First-principles data

Crystal & Symmetry & Method & λ at the reflectance dip [nm] & Reflectance at the dip [%] \\
\hline
InNi$_{4}$Ca$_{2}$Sb$_{3}$ & P$\bar{4}$m2, #115 & r2SCAN meta-GGA & 440 & 30 \\